Simulation summary

Task: estimate the r²SCAN result for the TaSi2/CdSe(0001) interface.
Answer: specific interface energy γi 1.55 J m-2

Task: estimate the r²SCAN result for the ScSi/3C-SiC(110) interface.
Answer: specific interface energy γi 2.09 J m-2

Task: estimate the r²SCAN result for the WSi2/Si(111) interface, with H segregated at the interface.
Answer: specific interface energy γi 1.69 J m-2

Task: estimate the r²SCAN result for the V3Pd/Ga2AsP(001) interface.
Answer: specific interface energy γi 0.14 J m-2

Q: What does r²SCAN give for the Sm/CdZnTe2(001) interface?
A: The specific interface energy γi is -2.35 J m-2.

Q: What does r²SCAN give for the Lu3Si5/InAs(001) interface?
A: The specific interface energy γi is 0.26 J m-2.

Q: What does r²SCAN give for the PdSi/Si(001) interface, with La segregated at the interface?
A: The specific interface energy γi is 0.58 J m-2.

Q: What does r²SCAN give for the Ag/CdSe(000-1) interface?
A: The specific interface energy γi is 0.55 J m-2.